Task: estimate the PET-MAD-S 1.6 (machine-learned potential) result for Zn2AgAu2Sr(10-10) surface (P-3m1, No. 164) (11.6 Å film).
Answer: surface energy σ 1.0 J/m^2

Task: estimate the PBEsol result for HgNaPS4(100) surface (I-4, No. 82) (12.7 Å film) (remark: doubtful: the cells may differ in a second way, such as a distortion that only some of them made, so their differences needn't come from the stated change).
Answer: surface energy σ 0.1 J/m^2

Q: What does PBEsol give for Ga2Au2HfLa(11-20) surface (P-6m2, No. 187) (8.9 Å film)?
A: The surface energy σ is 1.6 J/m^2.

Task: estimate the HSE06 result for the (110) surface of Pd4Cu5 (I4/mmm) (11.3 Å film) (remark: doubtful: it includes the strain energy of another functional's geometry).
Answer: surface energy σ 1.4 J/m^2

Task: estimate the HISS result for the (110) surface of Ti5NiGa4 (P4/mmm) (5.9 Å film) (remark: doubtful: it includes the strain energy of another functional's geometry).
Answer: surface energy σ 1.8 J/m^2

Q: What does PBEsol give for Hg2CdSTe2(100) surface (Imm2, No. 44) (11.2 Å film)?
A: The surface energy σ is 0.2 J/m^2.

Q: What does PBEsol give for the (100) surface of Cu5Zn2Al (I4/mmm) (7.4 Å film)?
A: The surface energy σ is 1.7 J/m^2.

Q: What does MACE-MPA-0 (machine-learned potential) give for GaPtLa2(100) surface (P2_1/m, No. 11) (5.7 Å film)?
A: The surface energy σ is 0.7 J/m^2.